Simulation summary

compound, symmetry, system, theory, result
monoclinic VWGe2Si2, "C2/m, monoclinic", -, r²SCAN, electronic density of states near the Fermi level (within about 0.2 eV) 0.333 states/eV per atom; free-carrier plasma energy averaged over all directions 3.789 eV; ⟨ρλ⟩ (orientational average) 16.96 10⁻¹⁶ Ω m²
rhombohedral InVO2, "R-3m, rhombohedral", [0001]–[1-100] shear strain: +4.5%, HSE03, electronic density of states near the Fermi level (within about 0.2 eV) 0.044 states/eV per atom; spin polarization ratio near the Fermi energy -20.18 %; highest spin magnetic moment among all atomic sites 1.666 Bohr magnetons; elastic strain energy 3.441 meV per atom; shear stress τ 1.838 GPa
W8Hg, I4/mmm, -, LDA, electronic density of states near the Fermi level (within about 0.2 eV) 0.729 states/eV per atom
orthorhombic Lu2AlSi2, "Immm, orthorhombic", -, r²SCAN, electronic density of states near the Fermi level (within about 0.2 eV) 0.420 states/eV per atom
cubic CuNiP, "F-43m, cubic", -, PBEsol, electronic density of states near the Fermi level (within about 0.2 eV) 0.560 states/eV per atom; average vF 6.582 10⁵ m/s; G_Hill 61.48 GPa; VRH-averaged elastic modulus E 164.8 GPa; c11 239.6 GPa; c12 138.1 GPa
trigonal W2CrSi2C5, "P3m1, trigonal", -, LDA, electronic density of states near the Fermi level (within about 0.2 eV) 0.439 states/eV per atom; spin polarization ratio near the Fermi energy 11.62 %; highest spin magnetic moment among all atomic sites 1.189 Bohr magnetons
orthorhombic SrCu3O4, "Cmmm, orthorhombic", -1.5% uniaxial strain parallel to [010], TM, electronic density of states near the Fermi level (within about 0.2 eV) 0.072 states/eV per atom; spin polarization ratio near the Fermi energy 38.48 %; highest spin magnetic moment among all atomic sites 0.482 Bohr magnetons
SrSnZnSb2, Cmc21, on the lattice of BaSnZnSb2, PBEsol, electronic density of states near the Fermi level (within about 0.2 eV) 0.146 states/eV per atom
Si5CGe4, R3m, -, PBEsol, electronic density of states near the Fermi level (within about 0.2 eV) 0.091 states/eV per atom
trigonal NbSnS2Se2, "P-3m1, trigonal", -, rVV10+SOC, electronic density of states near the Fermi level (within about 0.2 eV) 0.413 states/eV per atom
tetragonal CaCuPtSi2, "I-4m2, tetragonal", +2.4% biaxial strain parallel to (001), PBEsol, electronic density of states near the Fermi level (within about 0.2 eV) 0.431 states/eV per atom; elastic strain energy 8.699 meV per atom; mean in-plane stress σ∥ (positive = tensile) 3.506 GPa
tetragonal ScPtPd2, "P4/mmm, tetragonal", -, HSEsol+SOC, electronic density of states near the Fermi level (within about 0.2 eV) 0.483 states/eV per atom; average vF 4.770 10⁵ m/s
WPd3, I4/mmm, -, PBEsol, electronic density of states near the Fermi level (within about 0.2 eV) 0.653 states/eV per atom; average vF 3.901 10⁵ m/s
RuB2, Pmmn, -, HISS, electronic density of states near the Fermi level (within about 0.2 eV) 0.102 states/eV per atom
cubic MoSi, "P2_13, cubic", -, vdW-DF-C09, electronic density of states near the Fermi level (within about 0.2 eV) 0.680 states/eV per atom
tetragonal Ti2WIn, "P4/mmm, tetragonal", +1% uniaxial strain parallel to [110], PBEsol, electronic density of states near the Fermi level (within about 0.2 eV) 0.656 states/eV per atom; average vF 3.371 10⁵ m/s; elastic strain energy 1.001 meV per atom; uniaxial normal stress (compression negative) 2.007 GPa
cubic YPdCd4, "F-43m, cubic", -, HSE06, electronic density of states near the Fermi level (within about 0.2 eV) 0.575 states/eV per atom
orthorhombic TiCu2, "Cmcm, orthorhombic", -, PBEsol, electronic density of states near the Fermi level (within about 0.2 eV) 0.550 states/eV per atom; relative energy E_rel (reference: P6/mmm structure) 5.04 meV per atom
InGa2, I4/mmm, -, AM05, electronic density of states near the Fermi level (within about 0.2 eV) 0.369 states/eV per atom; average vF 12.07 10⁵ m/s
β-niobium subnitride, -, -, HSE06, electronic density of states near the Fermi level (within about 0.2 eV) 0.297 states/eV per atom
tetragonal Pt2AuZn3, "P4/mmm, tetragonal", -, optB88-vdW, electronic density of states near the Fermi level (within about 0.2 eV) 0.265 states/eV per atom
Ni3Al, Fm-3m, -, PBEsol, electronic density of states near the Fermi level (within about 0.2 eV) 0.732 states/eV per atom; average vF 2.950 10⁵ m/s
tetragonal Ru2Ni, "I4/mmm, tetragonal", -, r²SCAN, electronic density of states near the Fermi level (within about 0.2 eV) 1.181 states/eV per atom; average vF 3.848 10⁵ m/s; free-carrier plasma energy averaged over all directions 6.672 eV; basal-plane Drude plasma energy ħω_p 7.281 eV; c-axis unscreened plasma energy 5.248 eV; ⟨ρλ⟩ (orientational average) 5.029 10⁻¹⁶ Ω m²
cubic Ba4N3F, "Pm-3m, cubic", -, PBEsol, electronic density of states near the Fermi level (within about 0.2 eV) 1.291 states/eV per atom